{"compound": "gallium antimonide (GaSb)", "space_group": "F-43m", "system": "Ga recoil, one 7.57 eV recoil event along [-1 1 0.2] in a 144-atom cell at 0 K, 4-fold coordinated by Sb, launched 43° from the vector to a bonded neighbour, initial line of flight passing 0.6 Å from the Ga atom 4.3 Å ahead", "method": "r2SCAN molecular dynamics", "final N_vac(Ga)": 1, "final N_vac(Sb)": 0.00, "final count of defect atoms (interstitials + shifted atoms + antisites)": 1, "number of atoms that replaced another atom of the same element": 0.00, "distance between the initial and final positions of the primary knock-on atom (PKA) [angstrom]": 5.2}